LiYI4 (P2/m); r2SCAN+rVV10; exfoliation energy 11.3 meV/Å²; exfoliation energy 60 meV/atom; exfoliation energy from a better stacking 12.0 meV/Å²
FeNbTe5 (P2_1/m); r2SCAN+rVV10; exfoliation energy 24.5 meV/Å²; exfoliation energy 73 meV/atom; layer states at Fermi level 0.37 per eV per atom; layer work function 4.46 eV; layer thickness between outermost nuclei 8.23 Å
BaPb2(CO3)2F2 (R-3m); r2SCAN+rVV10; exfoliation energy 29.9 meV/Å²; exfoliation energy 53 meV/atom; layer ionisation energy 5.57 eV; layer electron affinity 1.03 eV
LaCeO2I2 (P4mm); r2SCAN+rVV10; exfoliation energy 19.7 meV/Å²; exfoliation energy 56 meV/atom; layer step in vacuum level 0.24 eV; layer net moment 1 μB per formula unit
InVI4 (C2/m); r2SCAN+U+rVV10; exfoliation energy 12.9 meV/Å²; exfoliation energy 68 meV/atom; layer states at Fermi level 0.23 per eV per atom; layer band overlap 0.54 eV; layer work function 4.76 eV
Ti2AsTe6 (C2/m); r2SCAN+rVV10; exfoliation energy 20.0 meV/Å²; exfoliation energy 86 meV/atom; exfoliation energy from a better stacking 22.5 meV/Å²; layer states at Fermi level 0.29 per eV per atom; layer work function 5.23 eV
PdTeICl (P-1); r2SCAN+rVV10; exfoliation energy 18.4 meV/Å²; exfoliation energy 66 meV/atom; layer ionisation energy 6.49 eV
Sb4(P2Se6)3 (P2_1/c); r2SCAN+rVV10; exfoliation energy 29.5 meV/Å²; exfoliation energy 75 meV/atom; layer ionisation energy 5.85 eV
As2SeS2 (R-3m); r2SCAN+rVV10; exfoliation energy 19.4 meV/Å²; exfoliation energy 45 meV/atom; layer ionisation energy 5.92 eV; layer electron affinity 4.82 eV
SrSb2O4 (C2/m); r2SCAN+rVV10; exfoliation energy 17.8 meV/Å²; exfoliation energy 33 meV/atom; layer ionisation energy 5.50 eV
InGaTeSe (P3m1); r2SCAN+rVV10; exfoliation energy 15.2 meV/Å²; exfoliation energy 54 meV/atom; exfoliation energy from a better stacking 15.6 meV/Å²; layer step in vacuum level 0.23 eV
Bi2Te2S (R3m); r2SCAN+rVV10; exfoliation energy 20.9 meV/Å²; exfoliation energy 66 meV/atom; layer step in vacuum level 0.85 eV; layer thickness between outermost nuclei 7.28 Å
Ba6IrN (C2/m); r2SCAN+rVV10; exfoliation energy 36.3 meV/Å²; exfoliation energy 233 meV/atom; layer states at Fermi level 0.75 per eV per atom; layer work function 2.51 eV; layer net moment 0.97 μB per formula unit
C6H4N4O3Zn (P2_1/c); r2SCAN+rVV10; exfoliation energy 18.4 meV/Å²; exfoliation energy 24 meV/atom; layer ionisation energy 6.04 eV; layer electron affinity 2.81 eV
HgC4N2H4Cl2 (C2/m); r2SCAN+rVV10; exfoliation energy 20.4 meV/Å²; exfoliation energy 45 meV/atom; layer ionisation energy 6.35 eV
C4H6ClN3Zn (P2_1/c); r2SCAN+rVV10; exfoliation energy 15.7 meV/Å²; exfoliation energy 24 meV/atom; layer ionisation energy 7.49 eV; layer electron affinity 2.44 eV; layer thickness between outermost nuclei 7.28 Å
C24H20N2O10Pb2 (P-1); r2SCAN+rVV10; exfoliation energy 14.5 meV/Å²; exfoliation energy 16 meV/atom; layer ionisation energy 6.47 eV
SiP2Se6 (R3); r2SCAN+rVV10; exfoliation energy 17.3 meV/Å²; exfoliation energy 64 meV/atom; layer ionisation energy 6.01 eV; layer electron affinity 4.37 eV
Na2LiFeN2 (Ibam); r2SCAN+rVV10; exfoliation energy 30.0 meV/Å²; exfoliation energy 58 meV/atom; layer states at Fermi level 0.36 per eV per atom; layer work function 2.55 eV; layer thickness between outermost nuclei 4.45 Å
SrNi (R-3m); r2SCAN+rVV10; exfoliation energy 49.9 meV/Å²; exfoliation energy 177 meV/atom; layer states at Fermi level 0.37 per eV per atom; layer work function 2.95 eV; layer net moment 0.57 μB per formula unit
CrSeS (P6_3mc); r2SCAN+rVV10; exfoliation energy 21.9 meV/Å²; exfoliation energy 65 meV/atom; exfoliation energy from a better stacking 22.7 meV/Å²; layer step in vacuum level 0.69 eV
CrTiSe4 (P2/m); r2SCAN+rVV10; exfoliation energy 19.7 meV/Å²; exfoliation energy 69 meV/atom; exfoliation energy from a better stacking 22.2 meV/Å²; layer states at Fermi level 0.31 per eV per atom; layer work function 5.93 eV
MnP2S8 (P-1); r2SCAN+rVV10; exfoliation energy 14.2 meV/Å²; exfoliation energy 64 meV/atom; layer ionisation energy 6.00 eV; layer electron affinity 5.33 eV
SnTe5 (C2/m); r2SCAN+rVV10; exfoliation energy 20.4 meV/Å²; exfoliation energy 100 meV/atom; layer states at Fermi level 0.12 per eV per atom; layer band overlap 0.05 eV; layer work function 5.24 eV